When *CH2C(C)CH2 → *CH2C(C)CH + *H over Ru(10-15) is calculated with optB88-vdW//rev-vdW-DF2 (remark: the same calculation in rev-vdW-DF2 missed its lab check), the activation barrier from the adsorbed reactant is 1.28 eV.